Computed values

clean m-ZrO$_{2}$(001), surface O atom (bonded to 4 Zr; 2.6 Å below the surface's top heavy atom; one of 4 alike) / r2SCAN+rVV10 (remark: the surface is metastable, as it has a lower form) / shortest bond length O-Zr: 2.06 Å / longest bond length O-Zr: 2.55 Å